Crystal, Space group, Theory, Result
TlNpO2(CO3), "P63/mmc, No. 194", DFT (r2SCAN), energy above the convex hull 0.0 meV per atom; cohesive energy E_c 5.78 eV atom⁻¹; calculated density 7.26 g/cc; formation energy with SOC -2.220 eV atom⁻¹
Pt6ZnGa, "P4/mmm, No. 123", DFT (r2SCAN), Pt–Ga nearest-neighbor distance 2.76 Å; NN Pt–Pt separation 2.76 Å; Pt–Zn nearest-neighbor distance 2.76 Å